Simulation summary

Task: estimate the r2SCAN shifted to the HSE06 gap result for CeHfTi2O8 in I-4.
Answer: optical absorption edge at 1 μm⁻¹ (direct transitions only) 3.57 eV, calculated onset–gap separation (E_onset − E_gap) 0.06 eV, optical absorption edge at 10 μm⁻¹ (direct transitions only) 3.68 eV, α_direct at λ = 589 nm 0.00 per μm and ideal PCE at 0.5 μm absorber thickness (direct transitions only) 1.0 %

Q: What does r2SCAN give for Sr8Ga16S31 in P1?
A: The electron m* at 7° relative to the a axis is 1.4 m₀, the effective electron mass along a direction 22° from [010] is 8.4 m₀ and the electron effective mass at 5° from c* is 39 m₀.

Q: What does r2SCAN give for Mg2Zn6Ga in P-3m1?
A: The ω_p is 5.83 eV, the √⟨v_F²⟩ is 9.82 ×10⁵ m/s, the λ × ρ_0 is 15.1 ×10⁻¹⁶ Ω m², the lowest plasma frequency ω_p is 5.43 eV, the largest principal value of ω_p is 6.56 eV and the ρ_0λ along the best axis is 13.0 ×10⁻¹⁶ Ω m².

Task: estimate the r2SCAN result for ScMg4 in I4/mmm.
Answer: E_f -0.02 eV atom⁻¹

Q: What does HSE06 give for K2Pd(NO3)4 in P21/c?
A: The calculated smallest direct gap is 4.06 eV and the calculated energy gap including spin-orbit interaction is 4.04 eV.

Q: What does r2SCAN+U+rVV10 give for LiMnBr3 in P21/m?
A: The V/N is 25.1 Å³/atom.

Task: estimate the r2SCAN result for Mg3Ga5 in Cmcm.
Answer: bulk resistivity times mean free path along the axis where the product is largest 35.0 ×10⁻¹⁶ Ω m²

Q: What does r2SCAN+U give for MnSeO4 in Cmcm?
A: The 11 component of the elastic stiffness tensor in Voigt notation is 169 GPa, the 12 component of the elastic stiffness tensor in Voigt notation is 48.6 GPa, the 13 component of the elastic stiffness tensor in Voigt notation is 53.4 GPa, the 22 component of the elastic stiffness tensor in Voigt notation is 80.1 GPa, the 23 component of the elastic stiffness tensor in Voigt notation is 34.4 GPa and the 33 component of the elastic stiffness tensor in Voigt notation is 78.1 GPa.

Q: What does r2SCAN give for BaAg2Al in R-3m?
A: The unscreened Drude plasma energy is 5.15 eV, the minimum unscreened plasma energy over polarizations is 2.02 eV, the lowest plasmon energy is 8.00 eV, the −Re(ε)/Im(ε) at a wavelength of 633 nm is 1.2, the solar absorptance of an opaque sample is 36 % and the luminous transmittance of a 10 nm thick film is 55 %.

Q: What does r2SCAN give for Y2RhCuGa4 in Amm2?
A: The energy width ΔE of the hyperbolic window is 0.00 eV and the mean imaginary dielectric constant ε₂ due to interband transitions at wavelengths of 800 to 2500 nm is 30.

Q: What does r2SCAN give for Ca2Rh3P2 in C2/m?
A: The R at λ = 450 nm is 42 %, the R at λ = 550 nm is 44 %, the R at λ = 633 nm is 48 % and the R at λ = 650 nm is 50 %.

Q: What does r2SCAN+U give for Sr2Mn(BO3)2 in C2/m?
A: The shear modulus is 48.9 GPa, the Young's modulus is 127 GPa, the Poisson's coefficient ν is 0.30, the crystallographic density D_x is 4.44 g cm⁻³, the bulk modulus of elasticity is 103 GPa and the universal anisotropy index A^U is 1.3.

Q: What does r2SCAN give for PdAg3 in Pm-3m?
A: The K_0 is 121 GPa.

Task: estimate the r2SCAN result for Ta6VFe in I4/mmm.
Answer: E_f 0.01 eV atom⁻¹

Q: What does r2SCAN give for CaMgPtGa in Cmc21?
A: The nearest-neighbour Pt–Ga distance is 2.63 Å, the nearest-neighbour Mg–Pt distance is 2.65 Å and the nearest-neighbour Ca–Pt distance is 2.88 Å.

Q: What does HSE06 give for NaBaEuSi3O9 in P212121?
A: The calculated smallest direct gap is 3.76 eV.